DFT results

1. Cs4KRb3Hg4Te4 [P222]: HSE mean distance from K to its 8 nearest neighbours 3.755 Å
2. triclinic Cs4KRb3Cd8Sb4As4 [No. 1]: HSE mean distance from K to its 8 nearest neighbours 3.580 Å